First-principles data

1. Pb2HfTiO6 [P4mm], -0.8% biaxial strain in the (001) plane: PBEsol mh* (harmonic average over directions) 0.529 m0
2. Cu5CoSn2 [Pmm2], external pressure of 5 GPa: r2SCAN total DOS at the Fermi energy 0.454 states/eV per atom
3. AsMn2SbO6 [R3m]: LDA (remark: doubtful: it includes the strain energy of another functional's geometry) formation energy per atom -1.54 eV per atom
4. Bi2WO6 [Cmce], +2% uniaxial deformation along [001], cell otherwise fixed: PET-OMat-S (machine-learned potential) strain energy per atom 4.325 meV/atom, stress along the uniaxial loading direction (positive for tension) 4.881 GPa
5. BaSrTiNbO6 [F-43m]: SevenNet-0 (machine-learned potential) volume per atom 13.4 Å3/atom
6. L12 Fe3Pt, external pressure of 6 GPa: RPBE net magnetic moment μ 2.12 Bohr magnetons per atom; vs measured: Fe3Pt (Cu3Au (L1_2) type, ordered, Pm-3m) at ambient pressure: saturation moment per atom 2.2 μB (extrapolated to 0 K, magnetization)
7. Mn3Co3Sn2 [Amm2], -1% biaxial strain parallel to (001): r2SCAN net magnetic moment μ 2.03 Bohr magnetons per atom
8. WPtS2Te2 [Cm]: PBE volume per atom 23.8 Å3/atom